formula; space group; system; theory; result
GaTa₂C MAX phase; -; Li substituting for Ta (Li_Ta), 1 out of 16; DFT (r2SCAN); substitution energy 1.04 eV
Al₂Ga₃B₃P₈; #16; -; MACE-MPA-0 (machine-learned potential); ΔEf -0.25 eV atom⁻¹
CrWN2; Cm; neutral N interstitial, 32-atom cell; MVS; "density of states N(E) averaged over approximately EF ± 0.4 eV 0.337 states/eV per atom; net spin magnetization integrated over the cell 0.010 μ_B; largest single-site spin moment (m_max) 3.091 μ_B"
SnZrO₄; #15; (001) surface plane, 7.6 Å thick film; TASK; EA 2.63 eV